1. LiMgCl₂Br (space group No. 11): rVV10 lowest zone-centre optic mode frequency (negative when imaginary) 51.09 cm⁻¹
2. La₂Rh₃CuAl₄ (space group No. 115): HSE12s mean density of states in a window of roughly ±0.4 eV centred on EF 0.602 states/eV per atom
3. Ga5Al2As3Sb4 (space group Imm2), neutral As-on-Sb antisite (next to 1 Al and 3 Ga), 28-atom cell, from the pure elements: GGA-PBEsol defect formation enthalpy ΔHf -0.41 eV
4. Cs₂UI₂Br₄ (space group No. 139): HSE total magnetic moment per atom 0.22 μB per atom
5. Pt₆Ni₅P (space group No. 71): MACE-MPA-0 (machine-learned potential) cell volume per atom 13.4 Å3/atom
6. cubic BaF₂, (110) facet, film 4.3 angstroms in thickness: HSE ionisation energy 8.26 eV
7. Sc₈C₃O (space group No. 166), W incorporated on the Sc sublattice (next to 3 C), 1 out of 16: HSE mean density of states in a window of roughly ±0.4 eV centred on EF 0.437 states/eV per atom
8. Ca2RuZn3 (space group R-3m), Sr substituting for Ca, 1 in 8: HSE mean density of states in a window of roughly ±0.4 eV centred on EF 0.414 states/eV per atom
9. CoPt2Ni (space group P4/mmm): r²SCAN mean density of states in a window of roughly ±0.2 eV centred on EF 0.973 states/eV per atom, average electron speed at the Fermi level 3.975 10⁵ m/s, spin polarization ratio near the Fermi energy -65.80 %, largest atomic spin magnetic moment 2.163 Bohr magnetons
10. ScTiPd₆ (space group No. 123), Au incorporated on the Pd sublattice (next to 8 Pd and 4 Ti), 1 out of 24: BEEF-vdW (remark: doubtful: it includes the strain energy of another functional's geometry) substitutional energy 0.05 eV
11. Na₂Tl₃Br₅ (space group No. 12), (100) facet, film 12.7 angstroms in thickness: r2SCAN+SOC CBM depth below vacuum 3.08 eV
12. CoPt₄Ni₃Si₈ (space group No. 6), neutral Pt vacancy (site 1 of 4), 32-atom cell, μi = μi(pure element): GGA-PBEsol defect formation enthalpy ΔHf 2.19 eV